Formula	Symmetry	Case	Functional	Remark	Result
SrCaO4	C2	-3% biaxial strain in the (001) plane	GGA-PBEsol	without LO-TO splitting	ω_max(Γ) 911 1/cm
PtLa2Te	R-3m	-	HSE	-	near-Fermi-level density of states (DOS, window half-width ≈ 0.2 eV) 0.324 states/eV per atom; mean Fermi speed 2.684 10⁵ m/s
YPdZn	Cmcm	-	GGA-PBEsol	without LO-TO splitting	ω_max(Γ) 190 1/cm
PdPtNb2	I4/mmm	-	PET-OMat-S (machine-learned potential)	-	ΔEf -0.47 eV/atom